When a Zn atom (bonded to 4 O; 3.09 Å from the defect) at interstitial H (charge +1; as a hydroxyl; nearest metals Ga at 2.4 Å, Zn at 2.6 Å, Ga at 2.6 Å, Ga at 3.1 Å and Zn at 3.1 Å) in amorphous InGaZnO4 is calculated with HSE06 on r2SCAN geometries (remark: such values missed their lab check; a learned potential made the glass), the ⁶⁷Zn quadrupolar coupling constant C_Q is -18.6 MHz.